the potassium plutonium chloride KPuCl6 (C2/m) was studied in r2SCAN+rVV10 shifted to the HSE06 gap, where its zero-frequency electronic refractive index equals 2.00, its high-frequency relative permittivity equals 4.00, its n at 589 nm equals 2.18, its birefringence in the long-wavelength limit equals 0.081, its Δn(589 nm) equals 0.431 and its threshold energy for direct absorption of 1 per micrometer equals 1.81 eV.
RbTl2AuO2 (Pnnm) was studied in r2SCAN+rVV10 shifted to the HSE06 gap, where its zero-frequency electronic refractive index equals 2.42, its high-frequency relative permittivity equals 5.84, its n at 589 nm equals 2.63, its birefringence in the long-wavelength limit equals 0.139, its Δn(589 nm) equals 0.350 and its threshold energy for direct absorption of 1 per micrometer equals 1.43 eV.
the erbium yttrium magnesium sulfide ErYMgS4 (Imma) was studied in r2SCAN shifted to the HSE06 gap, where its zero-frequency electronic refractive index equals 2.24, its high-frequency relative permittivity equals 5.01, its n at 589 nm equals 2.35, its birefringence in the long-wavelength limit equals 0.002, its Δn(589 nm) equals 0.003 and its Abbe number Vd equals 15.
Within r2SCAN shifted to the HSE06 gap, Ta2Co2AlSb (I-42d) is found to have a zero-frequency electronic refractive index of 4.32, a high-frequency relative permittivity of 18.7, a n at 589 nm of 5.82, a birefringence in the long-wavelength limit of 0.013, a Δn(589 nm) of 0.176 and a threshold energy for direct absorption of 1 per micrometer of 1.66 eV.
the barium lanthanum hydride BaLa2H8 (Immm) was studied in r2SCAN shifted to the HSE06 gap, where its zero-frequency electronic refractive index equals 2.38, its high-frequency relative permittivity equals 5.66, its n at 589 nm equals 2.59, its birefringence in the long-wavelength limit equals 0.083, its Δn(589 nm) equals 0.154 and its threshold energy for direct absorption of 1 per micrometer equals 2.94 eV.
Within r2SCAN shifted to the HSE06 gap, the lithium cadmium gold oxide Li3Cd2AuO6 (C2/m) is found to have a zero-frequency electronic refractive index of 2.23, a high-frequency relative permittivity of 4.97, a n at 589 nm of 2.34, a birefringence in the long-wavelength limit of 0.059, a Δn(589 nm) of 0.068 and an Abbe number Vd of 14.
C10H8ClN3O4 (P2_1) was studied in r2SCAN+rVV10 shifted to the HSE06 gap, where its zero-frequency electronic refractive index equals 1.78, its high-frequency relative permittivity equals 3.18, its n at 589 nm equals 1.84, its birefringence in the long-wavelength limit equals 0.283, its Δn(589 nm) equals 0.347 and its Abbe number Vd equals 17.
NaNb2WO8 (P-1) was studied in r2SCAN+U shifted to the HSE06 gap, where its zero-frequency electronic refractive index equals 2.57, its high-frequency relative permittivity equals 6.62, its n at 589 nm equals 2.29, its birefringence in the long-wavelength limit equals 0.646, its Δn(589 nm) equals 0.524 and its threshold energy for direct absorption of 1 per micrometer equals 1.26 eV.
Within r2SCAN shifted to the HSE06 gap, the lithium calcium gallium nitride LiCaGaN2 (P2_1/c) is found to have a zero-frequency electronic refractive index of 2.25, a high-frequency relative permittivity of 5.08, a n at 589 nm of 2.34, a birefringence in the long-wavelength limit of 0.054, a Δn(589 nm) of 0.064 and an Abbe number Vd of 19.
the cesium potassium iron chloride CsK2FeCl5 (I4/mcm) was studied in r2SCAN+U+rVV10 shifted to the HSE06 gap, where its zero-frequency electronic refractive index equals 1.66, its high-frequency relative permittivity equals 2.75, its n at 589 nm equals 1.68, its birefringence in the long-wavelength limit equals 0.011, its Δn(589 nm) equals 0.012 and its Abbe number Vd equals 41.
the barium lead chloride Ba4PbCl10 (R-3m) was studied in r2SCAN+rVV10 shifted to the HSE06 gap, where its zero-frequency electronic refractive index equals 1.79, its high-frequency relative permittivity equals 3.20, its n at 589 nm equals 1.82, its birefringence in the long-wavelength limit equals 0.000, its Δn(589 nm) equals 0.001 and its Abbe number Vd equals 34.
C12H17ClN4O (P-1) was studied in r2SCAN+rVV10 shifted to the HSE06 gap, where its zero-frequency electronic refractive index equals 1.75, its high-frequency relative permittivity equals 3.06, its n at 589 nm equals 1.80, its birefringence in the long-wavelength limit equals 0.317, its Δn(589 nm) equals 0.381 and its Abbe number Vd equals 20.
Within r2SCAN shifted to the HSE06 gap, Cs2NaAlH6 (Fm-3m) is found to have a zero-frequency electronic refractive index of 1.84, a high-frequency relative permittivity of 3.40, a n at 589 nm of 1.90, an Abbe number Vd of 23, a threshold energy for direct absorption of 1 per micrometer of 4.47 eV and a calculated onset–gap separation (E_onset − E_gap) of 1.31 eV.
the calcium iridium oxide CaIrO4 (Pc) was studied in r2SCAN shifted to the HSE06 gap, where its zero-frequency electronic refractive index equals 3.52, its high-frequency relative permittivity equals 12.4, its n at 589 nm equals 2.75, its birefringence in the long-wavelength limit equals 0.698, its Δn(589 nm) equals 2.671 and its threshold energy for direct absorption of 1 per micrometer equals 1.09 eV.
Within r2SCAN+rVV10 shifted to the HSE06 gap, the barium calcium antimonide Ba2CaSb2 (P2_1/c) is found to have a zero-frequency electronic refractive index of 2.77, a high-frequency relative permittivity of 7.67, a n at 589 nm of 3.56, a birefringence in the long-wavelength limit of 0.056, a Δn(589 nm) of 0.076 and a threshold energy for direct absorption of 1 per micrometer of 1.94 eV.
CoFe2F8 (I-42m) was studied in r2SCAN+U shifted to the HSE06 gap, where its zero-frequency electronic refractive index equals 1.66, its high-frequency relative permittivity equals 2.76, its n at 589 nm equals 1.70, its birefringence in the long-wavelength limit equals 0.025, its Δn(589 nm) equals 0.027 and its Abbe number Vd equals 26.
NpO2(IO3)2 (P2_1/c) was studied in r2SCAN+rVV10 shifted to the HSE06 gap, where its zero-frequency electronic refractive index equals 1.98, its high-frequency relative permittivity equals 3.92, its n at 589 nm equals 2.02, its birefringence in the long-wavelength limit equals 0.159, its Δn(589 nm) equals 0.180 and its Abbe number Vd equals 32.
RbBeAsO4 (Pna21) was studied in r2SCAN shifted to the HSE06 gap, where its zero-frequency electronic refractive index equals 1.62, its high-frequency relative permittivity equals 2.62, its n at 589 nm equals 1.63, its birefringence in the long-wavelength limit equals 0.004, its Δn(589 nm) equals 0.005 and its Abbe number Vd equals 65.
La2CuTiO6 (P21/c) was studied in r2SCAN shifted to the HSE06 gap, where its zero-frequency electronic refractive index equals 2.17, its high-frequency relative permittivity equals 4.70, its n at 589 nm equals 2.24, its birefringence in the long-wavelength limit equals 0.035, its Δn(589 nm) equals 0.039 and its Abbe number Vd equals 20.
K2AuSbCl6 (P1) was studied in r2SCAN+rVV10 shifted to the HSE06 gap, where its zero-frequency electronic refractive index equals 1.88, its high-frequency relative permittivity equals 3.54, its n at 589 nm equals 1.95, its birefringence in the long-wavelength limit equals 0.119, its Δn(589 nm) equals 0.132 and its Abbe number Vd equals 18.
Rb2B2P2S9 (Pmn21) was studied in r2SCAN+rVV10 shifted to the HSE06 gap, where its zero-frequency electronic refractive index equals 2.13, its high-frequency relative permittivity equals 4.54, its n at 589 nm equals 2.21, its birefringence in the long-wavelength limit equals 0.042, its Δn(589 nm) equals 0.054 and its Abbe number Vd equals 20.
Li4Ge5O12 (P-1) was studied in r2SCAN shifted to the HSE06 gap, where its zero-frequency electronic refractive index equals 1.78, its high-frequency relative permittivity equals 3.16, its n at 589 nm equals 1.80, its birefringence in the long-wavelength limit equals 0.044, its Δn(589 nm) equals 0.046 and its Abbe number Vd equals 55.
the lithium uranium nitride Li3UN3 (Pm-3m) was studied in r2SCAN shifted to the HSE06 gap, where its zero-frequency electronic refractive index equals 2.79, its high-frequency relative permittivity equals 7.80, its n at 589 nm equals 3.32, its threshold energy for direct absorption of 1 per micrometer equals 2.35 eV, its calculated onset–gap separation (E_onset − E_gap) equals 1.34 eV and its threshold energy for direct absorption of 10 per micrometer equals 2.44 eV.
Within r2SCAN+U shifted to the HSE06 gap, MgCrAs2O7 (P21/c) is found to have a zero-frequency electronic refractive index of 1.77, a high-frequency relative permittivity of 3.13, a n at 589 nm of 1.80, a birefringence in the long-wavelength limit of 0.052, a Δn(589 nm) of 0.050 and an Abbe number Vd of 34.